First-principles data

Formula, Space group, Method, Remark, ΔEf [eV/atom]
Sn2InAl3O8, Cm, SevenNet-0 (machine-learned potential), -, -2.16
Nd4FeIn, F-43m, DFT (PBE), -, -0.14
HfAgSi2, P4/nmm, LAK, doubtful: it includes the strain energy of another functional's geometry, -0.08
TaMoS4, P-6m2, rev-vdW-DF2, -, -1.10
VWSSe3, P3m1, rev-vdW-DF2, -, -0.72
GeZrCSn, P3m1, rev-vdW-DF2, -, 0.38
CTi2O6, C222, SevenNet-0 (machine-learned potential), -, -2.38
YSc5In2N8, R3m, DFT (PBE), -, -1.28
NbSSe, P-3m1, DFT-LDA, doubtful: it includes the strain energy of another functional's geometry, -1.06
Ta3Mo3Ga2C4, P3m1, revTPSS, doubtful: it includes the strain energy of another functional's geometry, -0.47
NaMnHg2F7, Imma, PBE+U, -, -2.22
AuSbS2, C2/m, PET-MAD-S 1.6 (machine-learned potential), -, -0.04